Simulation summary

Q: What does r²SCAN give for La6Te4SO in C2/m?
A: The mean atomic volume is 29 Å^3/atom.

Q: What does HSE06 give for MgHg2ZnSe4 in R3m (+1.6% uniaxial strain along [0001])?
A: The calculated minimum vertical band gap is 0.894 eV.

Q: What does WC give for Mn2Fe4Al3In3 in I4/mmm?
A: The magnetic moment per atom is 1.0 μB/atom.

Q: What does rev-vdW-DF2 give for V3TiC4 in Cmmm?
A: The density of states within about 0.2 eV of the Fermi energy is 0.516 states/eV per atom.

Task: estimate the vdW-DF3-opt1 result for CaHfIrAl in F-43m (remark: without LO-TO splitting).
Answer: highest Γ-point phonon frequency 307 cm-1

Task: estimate the r²SCAN result for ZrPd3Au2 in Cmmm (+2% biaxial strain in the (001) plane).
Answer: maximum first-shell Pd–neighbour separation r_max 3.040 Å and lattice strain perpendicular to the (001) planes -2.351 %

Task: estimate the GFN1-xTB (tight binding) result for WMoSe2S2 in P1 (remark: doubtful: it relaxed to a cell whose proportions differ from the given one's by over 8%).
Answer: mean atomic volume 18 Å^3/atom

Task: estimate the r²SCAN result for Hf3TaC4 in Pmmm (remark: without LO-TO splitting).
Answer: highest Γ-point phonon frequency 689 cm-1

Q: What does LDA give for ordered Sn0.8Ge0.2S in I4 (remark: doubtful: it includes the strain energy of another functional's geometry)?
A: The formation energy per atom is -0.5 eV/atom.

Task: estimate the LDA result for BaSr2CaS4 in P2/m (remark: doubtful: it includes the strain energy of another functional's geometry).
Answer: formation energy per atom -2.2 eV/atom

Q: What does r²SCAN give for AgCuHgGeSe4 in I-4 (+0.5% biaxial strain in the (100) plane) (remark: without LO-TO splitting)?
A: The highest Γ-point phonon frequency is 259 cm-1.

Q: What does HSE06 give for Sc7InO12 in Pm?
A: The average electron effective mass is 1.14 m₀.